DFT results

We ran r2SCAN+rVV10 shifted to the HSE06 gap on NaAgMgBr$_4$ (No. 74) and found that its n(0) is 1.83, its high-frequency dielectric constant ε$_∞$ is 3.33, its refractive index at 589 nm is 1.87, its long-wavelength birefringence is 0.018, its birefringence Δn at 589 nm is 0.021 and its constringence is 29.

When FeSeS (No. 10) is calculated with r²SCAN, the elastic stiffness C46 is -1.2 GPa.

When LiFeI$_4$ (No. 112) is calculated with r2SCAN+U+rVV10, the magnetization M is 0.00 μB/atom.

When HfZr$_2$Al$_4$C$_6$ (No. 166) is calculated with r²SCAN, the elastic stiffness C11 is 407 GPa, the elastic stiffness C12 is 124 GPa, the elastic stiffness C13 is 85.5 GPa, the elastic stiffness C33 is 407 GPa, the elastic stiffness C44 is 141 GPa and the elastic stiffness C14 is -6.0 GPa.

We ran r²SCAN on RhPdCuSb (F-43m) and found that its computed energy gap is 0.00 eV.

We ran r²SCAN on Li3Ac2InPb4 (P-4m2) and found that its first-neighbor distance r(Li–Pb) is 2.67 Å, its first-neighbor distance r(In–Pb) is 2.99 Å and its first-neighbor distance r(Ac–Pb) is 3.61 Å.

When Y$_2$ZrIr$_2$ (No. 71) is calculated with r²SCAN, the average QTAIM atomic volume of Y is 16.1 Å³, the average QTAIM atomic volume of Zr is 19.2 Å³ and the average QTAIM atomic volume of Ir is 29.8 Å³.

We ran r2SCAN+rVV10 on SrSnSe$_2$ (No. 14) and found that its average Sr Bader charge is 1.52 e, its average Sn Bader charge is 0.83 e and its average Se Bader charge is -1.18 e.

When Mo3Co3N (Fd-3m) is calculated with r²SCAN, the electric field gradient (EFG) V$_{zz}$ at molybdenum nuclei is 4.95 ×10²¹ V/m², the electric field gradient asymmetry η at the molybdenum nucleus is 0.01, the unsigned quadrupole coupling constant (QCC) of Mo is 2.64 MHz, the highest nuclear quadrupole resonance frequency of molybdenum is 0.791 MHz and the electric field gradient (EFG) V$_{zz}$ at nitrogen nuclei is -0.01 ×10²¹ V/m².

We ran r2SCAN+rVV10 on C$_{16}$H$_{14}$BrCuN$_2$O (No. 2) and found that its 2p orbital population per C atom (occupied states) is 2.7, its occupied C 2p band centre relative to the VBM is -5.99 eV, its 2p orbital population per O atom (occupied states) is 4.6, its occupied O 2p band centre relative to the VBM is -5.05 eV, its 4p orbital population per Br atom (occupied states) is 5.6 and its occupied Br 4p band centre relative to the VBM is -3.13 eV.

When Ag$_2$GaCrO$_4$ (No. 164) is calculated with r2SCAN+U, the m$_e$* (∥ ab) is 0.67 m_e and the electron effective mass along c is 0.41 m_e.

We ran HSE on BaAg$_2$U$_2$S$_7$ (No. 139) and found that its computed E$_g$^dir is 0.57 eV.

When Na$_3$AcBi$_2$Te$_6$ (No. 12) is calculated with r2SCAN+rVV10, the first-neighbor distance r(Bi–Te) is 3.14 Å, the first-neighbor distance r(Na–Te) is 3.15 Å and the first-neighbor distance r(Ac–Te) is 3.31 Å.

When KCdB$_3$O$_6$ (No. 15) is calculated with r²SCAN, the first-neighbor distance r(B–O) is 1.32 Å, the first-neighbor distance r(Cd–O) is 2.16 Å and the first-neighbor distance r(K–O) is 2.72 Å.

When Cd$_2$TcI$_8$ (No. 12) is calculated with r2SCAN+rVV10, the average Cd Bader charge is 0.82 e, the average Tc Bader charge is 1.01 e and the average I Bader charge is -0.33 e.

When Bi$_3$O$_5$ (No. 2) is calculated with r²SCAN, the electron effective mass m* is 1.30 m_e.